Simulation summary

In4SnSe8 (space group R3m), Br substituting for Se (next to 3 In), 1 in 16 / LDA / computed ε(lowest unoccupied) − ε(highest occupied) 0.000 eV
Ba2 Cu1 Sr2 (space group P4/mmm), neutral Sr-on-Ba antisite (SrBa) (14-fold site), 30-atom cell / PBEsol / N(E) within ~0.4 eV of EF 1.096 states/eV per atom
Ba1 Mn1 O8 S2 (space group P321), neutral native Mn interstitial (Mn_i), 36-atom cell / HSE06 / computed maximum gap around the Fermi energy 3.307 eV / computed ε(lowest unoccupied) − ε(highest occupied) 0.489 eV / total magnetic moment per cell 18 μB / largest atomic spin magnetic moment 4.260 μB
Ba1 Cd1 S2 (space group Pnma) / r2SCAN (remark: doubtful: it includes the strain energy of another functional's geometry) / E_f -1.61 eV/atom
Pb5CdSe3Te3 (space group P3m1), neutral Se-on-Te antisite (site 1 of 3), 36-atom cell / HSE06 / computed maximum gap around the Fermi energy 0.988 eV / computed ε(lowest unoccupied) − ε(highest occupied) 0.988 eV
GaPb5STe5 (space group P1), close pair / optB88-vdW (remark: doubtful: it includes the strain energy of another functional's geometry) / energy change ΔE on forming the pair from isolated defects -0.174 eV
Rh2 Ru1 Sc4 Sn1 (space group R-3m), neutral Sc-on-Ru antisite (ScRu), 32-atom cell, from the pure elements / LDA (remark: doubtful: it includes the strain energy of another functional's geometry) / ΔEf 1.66 eV
RuAl6Si2 (space group P31m) / r²SCAN+SOC / N(E) within ~0.4 eV of EF 0.281 states/eV per atom
Bi2 F8 Ni1, neutral Bi vacancy (VBi) in a sheet, 33-atom cell / LDA+U (remark: doubtful) / E_vac − E_VBM 8.53 eV
NbW2Se6 (space group Cm) / optB88-vdW (remark: doubtful: it includes the strain energy of another functional's geometry) / E_f -0.63 eV/atom
Cu2PdGeSe4 (space group I-42m), As substituting for Se, 1 in 16 / WC / N(E) within ~0.4 eV of EF 0.537 states/eV per atom
V2Ru3Ir3 (space group Pm), neutral V-on-Ru antisite (site 1 of 3), 32-atom cell / r2SCAN / average displacement of first-nearest-neighbor atoms away from the defect site 0.015 Å / maximum host-atom displacement 0.149 Å